Computed values

CaLa2O4 (space group I-42d); DFT (r2SCAN); volume 14.8 Å³/atom